First-principles data

Within DFT (PBEsol), tetragonal PtCuScMg [P4mm] is found to have an electron-phonon resistivity at 300 K of 14.6 micro-ohm cm. Within TASK, Zn2Pb2SnS5 [R3m] is found to have a computed lowest direct band-gap energy E_dir of 1.403 eV. Within DFT (PBEsol), trigonal Zn3HgCd2S6 [P3m1] (ε_biax = +1% in the (10-10) plane) (remark: doubtful) is found to have a mean high-frequency relative permittivity of 6.941 and a long-wavelength index of refraction (isotropic average) of 2.635. Within DFT (PBEsol), orthorhombic ordered GaP0.8Sb0.2 [Imm2] (ε_biax = +1% in the (100) plane) is found to have a ΔE vs. the undeformed cell of 2.227 meV per atom and an average in-plane stress (tensile positive) of 1.635 GPa. Within DFT (PBEsol), HfMoSi [P-62m] is found to have an average DOS within approximately ±0.2 eV of the Fermi level of 1.031 states/eV per atom, a Voigt–Reuss–Hill shear modulus of 95.29 GPa, a modulus of elasticity (Hill average) of 246.0 GPa, an elastic constant C11 of 321.5 GPa, an elastic constant C12 of 131.3 GPa and an elastic constant C13 of 149.8 GPa. Within hybrid DFT (HSE06), tetragonal SnCu5Si [P4/mmm] is found to have a formation energy per atom of 0.00 eV atom⁻¹. Within DFT (r2SCAN), TiRhCuSn [F-43m] is found to have a mean atomic volume of 15.3 Å3/atom. Within hybrid DFT (HSE06), tetragonal GeTe (germanium telluride) [I4/m] is found to have a computed band gap Eg of 0.65 eV. In the lab, GeTe (amorphous) shows an optical gap of 0.52 eV (298 K, photon energy where absorption coefficient is 100 cm-1). Within PET-OMat-S (machine-learned potential), Co6In2CN [Fm-3m] is found to have a Voigt–Reuss–Hill shear modulus of 84.13 GPa, a modulus of elasticity (Hill average) of 220.3 GPa, a maximum zone-centre vibrational frequency of the computational cell of 649.2 cm-1, a formation energy referenced to the Pm-3m phases of Co3InN and Co3InC of 4.137 meV per atom, a ν_VRH of 0.310 and an aggregate compressional wave velocity VP of 5.846 km/s. monoclinic TlRb2CsCl4 [P2/m] was studied in DFT (PBEsol), where its mean atomic volume equals 35.6 Å3/atom. tetragonal NiLaGe [P4/nmm] was studied in DFT (PBEsol), where its Drude ħω_p (rms average over x, y and z) equals 3.235 eV, its basal-plane Drude plasma energy ħω_p equals 3.309 eV, its ħω_p,c equals 3.080 eV, its direction-averaged ρλ equals 16.35 10⁻¹⁶ Ω m², its in-plane ρ0 × λ (⊥ c) equals 15.77 10⁻¹⁶ Ω m² and its c-axis resistivity scaling figure of merit (ρ0λ) equals 17.65 10⁻¹⁶ Ω m². Within r2SCAN+rVV10, cubic RuNb2Ta [F-43m] is found to have an average DOS within approximately ±0.2 eV of the Fermi level of 0.579 states/eV per atom, an avg. Fermi velocity vF of 5.156 10⁵ m/s, a Drude ħω_p (rms average over x, y and z) of 5.864 eV and a direction-averaged ρλ of 9.592 10⁻¹⁶ Ω m².